Formula  Space group  System  Method  Remark  Result  experiment
As2Mo  C2/m  starting from the C2/m structure  PET-OMAD-S (machine-learned potential)  -  ΔHf -0.32 eV atom⁻¹  -
AgF2K  P63/mmc  -  LDA (VWN)  -  hole effective mass (harmonic mean over directions) 5.219 mₑ  -
Mo2P3  P-6m2  -  PBEsol+DMFT  -  maximum PM-phase persistent d-shell moment 0.054 Bohr magnetons; maximum instantaneous local moment of a d shell 1.727 Bohr magnetons; ratio of the quasiparticle effective mass to the band mass 1.081  -
ordered Ga0.25Al0.75As0.25P0.5Sb0.25  Cm  -  r2SCAN+D3(BJ)  -  conduction-band effective mass 0.22 mₑ  -
K2ThCu2S4  C2/m  +1% biaxial strain in the (100) plane  PBEsol  without LO-TO splitting  highest-frequency Γ mode without LO–TO splitting 309 1/cm  -
Ti3NbB4  Cm  -  optB86b-vdW  doubtful: it includes the strain energy of another functional's geometry  E_mix (ref. NbB and TiB, both Cmcm) -6.571 meV/atom  -
AlP  P-6m2  -  r2SCAN-L  -  average volume per atom 16.6 Å³ per atom  -
alpha-CaF2  -  -0.75% [111] uniaxial strain  r2SCAN+D3(BJ)  -  calculated direct gap Eg,dir 8.253 eV  unstrained CaF2 (fluorite, Fm-3m): smallest direct gap = 11.7 eV (single crystal, Γ15-Γ1 interband transition, above exciton peak, reflection spectra)